First-principles data

According to HSE06, interstitial P in MgZn3Se4 in P-43m (an ordered alloy) (remark: the guest may have taken a host atom's site) has a closest phosphorus–selenium distance, charge state +3 of 2.27 Å.